Calculated properties

- rhombohedral LiYPo$_2$(11$\bar{2}$0) surface (R$\bar{3}$m), thickness t = 13.1 Å: HSE12 calculated direct gap E$_g$,dir 1.900 eV